Simulation summary

Calculations on WCu7 intermetallic (Fm-3m) (using the WCo7 cell parameters) with PBEsol yield an electronic density of states near the Fermi level (within about 0.2 eV) of 0.931 states/eV per atom and a maximum local spin moment of 0.000 μB. With PBEsol, we obtain for hexagonal zirconium ruthenium phosphide (biaxially strained by +1% in the (11-20) plane) (remark: doubtful: the average over energy may be far from the value at the Fermi level itself, and can even change the other way) an electronic density of states near the Fermi level (within about 0.2 eV) of 0.636 states/eV per atom. Calculations on SnPt4S4Se6 (P3m1) with HSE06+D3(BJ) (remark: doubtful: it includes the strain energy of another functional's geometry) yield a formation enthalpy of -0.46 eV per atom. With r2SCAN, we obtain for BaSrLaTaO6 (Cm) (+3% strain along the [001] axis, no transverse cell relaxation) a strain energy of 9.574 meV per atom and a uniaxial stress (+ tensile, − compressive) of 6.619 GPa. Calculations on sodium bisulfide (P4/nmm) with r2SCAN+D3(BJ) yield an optical absorption threshold at 10 per micron of 5.505 eV, a 589 nm reflectivity of 8.530 %, a 589 nm refractive index of 1.825, an Im(ñ) at 589 nm of 0.000, a 193 nm refractive index of 2.265 and an Im(ñ) at 193 nm of 0.733. Calculations on C3H3BrO2 (Cmc2_1) (at 4 GPa) with OFR2 (remark: doubtful) yield a CBM effective mass of 2.73 m₀. With rev-vdW-DF2, we obtain for AsFBr2 (Cm) a mean first-shell distance at the Br site of 2.442 angstrom. Calculations on Pt2NiAgCo8 intermetallic (P2/m) (+1% strain applied along the [010] axis) with PBEsol yield a largest Ag–ligand distance in the first coordination shell of 2.715 angstrom and an average strain perpendicular to the loading direction of -0.408 %.